When Nb5 Ta1 Te12 (space group No. 12) is calculated with r2SCAN+rVV10, the plasma frequency is 3.24 eV, the rms Fermi velocity is 4.49 ×10⁵ m/s, the resistivity times mean free path is 22.0 ×10⁻¹⁶ Ω m², the lowest plasma frequency is 0.79 eV, the highest plasma frequency is 3.95 eV and the resistivity times mean free path along best axis is 15.1 ×10⁻¹⁶ Ω m².

We ran r2SCAN meta-GGA on Zr4RuBi2 (space group I4/mcm) and found that its calculated band gap is 0.0 eV.

We ran r2SCAN meta-GGA on Ba1 Sn1 Sr1 (space group No. 216) and found that its elastic constant (C11) is 48.9 GPa, its elastic constant (C12) is 11.4 GPa and its elastic constant (C44) is 10.5 GPa.

When Ba2AlMoO6 (space group C2/m) is calculated with r2SCAN+U, the distance to the next valence band of its spin is 0.00 eV.